First-principles data

DFT-r2SCAN predicts that Pt14CuGa in Amm2 has a formation enthalpy of -0.11 eV per atom.
r²SCAN+rVV10 gives rhombohedral Tl₄Y₃BiSe₈ in No. 166 a formation enthalpy of -1.33 eV per atom.
DFT-r2SCAN predicts that hexagonal La₃PdAg₂In₃ in No. 189 has a formation enthalpy of -0.63 eV per atom.
DFT-r2SCAN predicts that tetragonal Mg₂CrPd₉ in No. 123 has a formation enthalpy of -0.36 eV per atom.
DFT-r2SCAN predicts that orthorhombic CrPtB in No. 63 has a formation enthalpy of -0.35 eV per atom.
r²SCAN+rVV10 gives trigonal Cs₂PoO₃ in No. 147 a formation enthalpy of -1.47 eV per atom.
DFT-r2SCAN predicts that orthorhombic La₂Au₃Zn₂ in No. 63 has a formation enthalpy of -0.72 eV per atom.
r²SCAN+rVV10 predicts that PdSb4 in P21/c has a formation enthalpy of -0.13 eV per atom.
DFT-r2SCAN predicts that KAgIrF6 in P312 has a formation enthalpy of -1.93 eV per atom.
r²SCAN+U gives monoclinic FeNbO₃F in No. 11 a formation enthalpy of -2.65 eV per atom.
DFT-r2SCAN predicts that orthorhombic Zr₄AgAuC₂ in No. 38 has a formation enthalpy of -0.71 eV per atom.
DFT-r2SCAN gives cubic Y₄Ir₇Ga₆ in No. 229 a formation enthalpy of -0.84 eV per atom.
DFT-r2SCAN gives rhombohedral Mn₂ZnN in No. 160 a formation enthalpy of -0.36 eV per atom.
DFT-r2SCAN predicts that monoclinic CrPd₇Cu₄ in No. 12 has a formation enthalpy of -0.08 eV per atom.
DFT-r2SCAN gives Mn6Ga2C in P4/mmm a formation enthalpy of -0.16 eV per atom.
r²SCAN+U predicts that Pr2CoTiO6 in P21/c has a formation enthalpy of -3.18 eV per atom.